Simulation summary

Crystal; Space group; Theory; Remark; E_f [eV/atom]
In3Rh2Zr3; P-62m; WC; doubtful: it includes the strain energy of another functional's geometry; -0.63
SrHfPt2; P4/mmm; r2SCAN+rVV10; -; -1.01